Calculated properties

Task: estimate the LC-ωPBE-D3(BJ)/SMD//B3LYP-D4 result for aqueous-phase scission of the silicon–oxygen bond in SiF3-OSiH3 (a molecular model for SiO2) by the OH⁻ ion (microsolvated by 2 extra waters, 1 mol/L etchant, associative route) (remark: this method missed its lab check; the change with temperature is unreliable).
Answer: decadic logarithm of the Eyring–Polanyi rate per bond in s⁻¹ at 80 °C with etchant at 1 mol dm⁻³ 2.6

Task: estimate the PBE0-D3(BJ)/SMD//B3LYP-D4 result for the aqueous cleavage of the P-O bond of PO(OH)2-OPO(OH)2 (a cluster model of phosphosilicate glass) by HF2⁻ (3 further explicit waters, etchant at 1 mol/L, associative path) (remark: this method missed its lab check; the change with temperature is unreliable).
Answer: decadic logarithm of the Eyring–Polanyi rate per bond in s⁻¹ at 80 °C with etchant at 1 mol dm⁻³ -1.4

Task: estimate the ωB97M-V/C-PCM//B3LYP-D4 result for the breaking of the Si-O bond by H2O attack on Si(CH3)(OH)2-OSiH3 (a molecular model of low-k organosilicate) in aqueous media (2 additional explicit water molecules, pure water, associative mechanism) (remark: this method missed its lab check; the change with temperature is unreliable).
Answer: log10(k_Eyring/s⁻¹) per bond at 80 °C in pure water -7.2 and log10(k_Eyring/s⁻¹) per bond at 160 °C in pure water -5.4

Q: What does PBE0-D3(BJ)/SMD//B3LYP-D4 give for aqueous OH⁻ attack on the Si-H bond in Si(CH3)3-H as a cluster model of hydrogen-rich SiC or SiCO (microsolvated by 3 extra waters, 1 mol/L etchant, associative route) (remark: this method missed its lab check; the change with temperature is unreliable)?
A: The decadic logarithm of the Eyring–Polanyi rate per bond in s⁻¹ at 80 °C with etchant at 1 mol dm⁻³ is -1.1.

Q: What does r2SCAN-D4/SMD//B3LYP-D4 give for Si–C bond breaking by HF molecules in aqueous solution for SiF3–CH2Cl, a cluster model of an unexposed or plasma-treated low-k dielectric film (microsolvated by 3 extra waters, 1 mol/L etchant, associative route) (remark: this method missed its lab check; the change with temperature is unreliable)?
A: The decadic logarithm of the Eyring–Polanyi rate per bond in s⁻¹ at 80 °C with etchant at 1 mol dm⁻³ is -5.3.

Task: estimate the PBE0-D3(BJ)/SMD//B3LYP-D4 result for the aqueous cleavage of the Si-O bond of Si(OSiH3)2(O⁻)-OSiH3 (a cluster model of SiO2 in an alkali) by H3PO4 (microsolvated by 3 extra waters, 1 mol/L etchant, associative route) (remark: this method missed its lab check; the change with temperature is unreliable).
Answer: decadic logarithm of the Eyring–Polanyi rate per bond in s⁻¹ at 80 °C with etchant at 1 mol dm⁻³ 3.9 and decadic logarithm of the Eyring–Polanyi rate per bond in s⁻¹ at 160 °C with etchant at 1 mol dm⁻³ 5.4

Q: What does PBE0-D3(BJ)/SMD//B3LYP-D4 give for the Hf(OH)3-OHf(OH)3 + H2C2O4 Hf-O bond-cleavage step in water, on a cluster model of HfO2 (plus 3 explicit H2O, etchant conc. 1 M, route beginning with attachment of the incoming group to the metal) (remark: this method missed its lab check; the change with temperature is unreliable; the metal has fewer neighbors than in many solids, so may react far more easily than its film; the metal may hold too few waters; ωB97M-V's barriers on metals are below measured ones; forms with a further bridge, which can be much lower, were left out)?
A: The decadic logarithm of the Eyring–Polanyi rate per bond in s⁻¹ at 80 °C with etchant at 1 mol dm⁻³ is 4.1.

Task: estimate the PBE0-D3(BJ)/SMD//B3LYP-D4 result for the etch reaction of Si(SiH3)2F-SiH3 with NH4⁺/F⁻ (silicon cluster model, Si-Si bond breaking, aqueous) (3 more waters included explicitly, 1 mol dm⁻³ etchant with its components already associated, proceeds associatively) (remark: this method missed its lab check; the change with temperature is unreliable; B3LYP-D4 and ωB97M-V disagree, so the saddle may be misplaced).
Answer: log10 of the reaction rate per bond in 1/s from the Eyring equation at 80 °C with the preassociated etchant complex at 1 M -1.6

Task: estimate the LC-ωPBE-D3(BJ)/SMD//B3LYP-D4 result for the aqueous cleavage of the Sn-O bond of Sn(OH)3-OSn(OH)2CH3 (a cluster model of a tin-oxo resist) by OH⁻ (3 further explicit waters, etchant at 1 mol/L, hydrolysis) (remark: this method missed its lab check; the change with temperature is unreliable; the metal has fewer neighbors than in many solids, so may react far more easily than its film; the metal may hold too few waters; ωB97M-V's barriers on metals are below measured ones; forms with a further bridge, which can be much lower, were left out).
Answer: decadic logarithm of the Eyring–Polanyi rate per bond in s⁻¹ at 80 °C with etchant at 1 mol dm⁻³ 7.4

Q: What does LC-ωPBE-D3(BJ)/SMD//B3LYP-D4 give for Si–Si bond oxidation in SiH(SiH3)2-SiH3 (Si cluster model) by aqueous HO2⁻ (1 mol L⁻¹ etchant, stepwise oxidation mechanism, no extra explicit waters) (remark: this method missed its lab check; the change with temperature is unreliable; with so few waters the barrier may be far off)?
A: The decadic logarithm of the Eyring–Polanyi rate per bond in s⁻¹ at 80 °C with etchant at 1 mol dm⁻³ is 5.5.

Task: estimate the ωB97M-V/C-PCM//B3LYP-D4 result for F⁻-induced Si–N bond scission in SiF3-NHSi(OH)3 (a cluster representing silicon nitride) in water (microsolvated by 3 extra waters, 1 mol/L etchant, associative route) (remark: this method missed its lab check; the change with temperature is unreliable; ωB97M-V's Si-N barriers are far below those from measured etch rates).
Answer: decadic logarithm of the Eyring–Polanyi rate per bond in s⁻¹ at 80 °C with etchant at 1 mol dm⁻³ 5.2

Q: What does PBE0-D3(BJ)/SMD//B3LYP-D4 give for the breaking of the Si-N bond in a cluster model of SiCN, Si(OH)3-NHSi(CH3)3, by HF with H3O⁺ participation in the aqueous phase (3 more waters included explicitly, 1 mol dm⁻³ etchant with its components already associated, proceeds associatively) (remark: this method missed its lab check; the change with temperature is unreliable; ωB97M-V's Si-N barriers are far below those from measured etch rates)?
A: The log10 of the reaction rate per bond in 1/s from the Eyring equation at 80 °C with the preassociated etchant complex at 1 M is 7.9.

Task: estimate the ωB97M-V/C-PCM//B3LYP-D4 result for the oxidation of the Ge-H bond of GeH3-H by H2O2 in aqueous HF (microsolvated by 3 additional waters, 1 M etchant with its components preassociated, oxidation in a single step) (remark: this method missed its lab check; the change with temperature is unreliable; B3LYP-D4 and ωB97M-V disagree, so the saddle may be misplaced; probably too high, as this functional overestimates saddles with a long O-O bond; ωB97M-V's barriers for Ge and SiGe are far above those from measured etch rates).
Answer: log10 of the reaction rate per bond in 1/s from the Eyring equation at 80 °C with the preassociated etchant complex at 1 M -12.2

Q: What does ωB97M-V/C-PCM//B3LYP-D4 give for the aqueous oxidation of the Ge-H bond of GeH2(SiH3)-H (a cluster model of SiGe) by H2SO5 (3 further explicit waters, etchant at 1 mol/L, its parts already together, one-step oxidation) (remark: this method missed its lab check; the change with temperature is unreliable; B3LYP-D4 and ωB97M-V disagree, so the saddle may be misplaced; probably too high, as this functional overestimates saddles with a long O-O bond; ωB97M-V's barriers for Ge and SiGe are far above those from measured etch rates)?
A: The log10 of the reaction rate per bond in 1/s from the Eyring equation at 80 °C with the preassociated etchant complex at 1 M is -10.4 and the log10 of the reaction rate per bond in 1/s from the Eyring equation at 130 °C with the preassociated etchant complex at 1 M is -8.5.

Task: estimate the ωB97M-V/C-PCM//B3LYP-D4 result for the aqueous oxidation of the Ge-H bond of Ge(GeH3)3-H (a cluster model of germanium) by H2O2 with HCl (3 further explicit waters, etchant at 1 mol/L, its parts already together, one-step oxidation) (remark: this method missed its lab check; the change with temperature is unreliable; ωB97M-V's barriers for Ge and SiGe are far above those from measured etch rates).
Answer: log10 of the reaction rate per bond in 1/s from the Eyring equation at 80 °C with the preassociated etchant complex at 1 M -8.8

Q: What does DLPNO-CCSD(T)/CBS//B3LYP-D4 plus ωB97M-V/SMD solvation give for the aqueous cleavage of the Si-N bond of Si(NH2)3-NH2 (a cluster model of silicon nitride) by HF2⁻ (1 further explicit water, etchant at 1 mol/L, associative path) (remark: this method missed its lab check; the change with temperature is unreliable; with so few waters the barrier may be far off; ωB97M-V's Si-N barriers are far below those from measured etch rates)?
A: The decadic logarithm of the Eyring–Polanyi rate per bond in s⁻¹ at 80 °C with etchant at 1 mol dm⁻³ is 2.1.